Rb3MnH5 [I4/mcm] by PBEsol (remark: not the ground state) -> largest spin moment on one atom 3.448 μB
TiTa [Cmmm, #65], (1 0 0) surface, film 4.6 angstroms in thickness by r²SCAN (remark: doubtful) -> density of states within about 0.2 eV of the Fermi level 1.636 states/eV per atom
ordered Sr0.5Ca0.5Bi3 [P4/mmm, #123], yttrium atom occupying a strontium lattice site, 1 out of 4 by HSE06 (remark: doubtful) -> density of states within about 0.4 eV of the Fermi level 0.480 states/eV per atom
Ta2GaC MAX phase [P63/mmc, #194] by PBEsol -> lattice constant a 3.096 Å, lattice constant c 13.50 Å [experiment: a = 3.1, c = 13.57 Å (MAX phase)]
Rh8Cu [I4/mmm, #139], (1 1 0) surface, film 5.6 angstroms in thickness by BEEF-vdW -> density of states within about 0.2 eV of the Fermi level 1.442 states/eV per atom
dinickel germanide (Ni2Ge) [P-62m, #189], neutral germanium antisite on the nickel site (13-fold site), 27 atoms per supercell by SCAN+rVV10 -> density of states within about 0.4 eV of the Fermi level 0.305 states/eV per atom
MnIr3 [P-6m2, #187] by PBEsol -> density of states within about 0.2 eV of the Fermi level 0.862 states/eV per atom, mean Fermi velocity 4.788 10⁵ m/s
TaVSi [P-62m, #189] by r²SCAN -> density of states within about 0.4 eV of the Fermi level 0.418 states/eV per atom, spin polarisation near the Fermi level -23.60 %, largest spin moment on one atom 1.247 μB
Ba2VPO7 [Cm, #8], neutral hydrogen interstitial, 33 atoms per supercell by HSE06 -> largest shift of a host atom 0.432 Å
AgIn5Te8 [P-42m, #111], selenium atom occupying a tellurium lattice site (next to 1 Ag and 2 In), 1 out of 16 by SCAN+rVV10 (remark: doubtful: it includes the strain energy of another functional's geometry) -> substitution energy -0.31 eV
potassium hexafluorotechnetate(IV) (K2TcF6) [P-3, #147], barium atom occupying a potassium lattice site, 1 out of 6 by OFR2 (remark: doubtful: the average over energy may be far from the value at the Fermi level itself, and can even change the other way) -> density of states within about 0.4 eV of the Fermi level 0.921 states/eV per atom
Pt2NiCuAl2 [R3m, #160] by PBEsol+DMFT -> largest lasting moment of a d shell in the paramagnet 0.274 μB, largest instantaneous moment of a d shell 1.027 μB
TaNbRu4Co2 [P4/mmm, #123] by r2SCAN+SOC -> density of states within about 0.4 eV of the Fermi level 1.009 states/eV per atom
Ta2CSb2 [R-3m], sheet, 1 layer by LDA -> calculated band gap 0.00 eV
Ti2TaCo7Pt2 [P2/m, #10], copper atom occupying a cobalt lattice site (next to 8 Co, 2 Ta and 2 Ti), 1 out of 14 by SevenNet-l3i5 (machine-learned potential) -> substitution energy 0.61 eV
Na4NiTeO6 [P-1, #2], neutral vacant oxygen site (site 3 of 6), 48-atom cell, chemical potentials of the pure elements by PBEsol -> formation energy 3.08 eV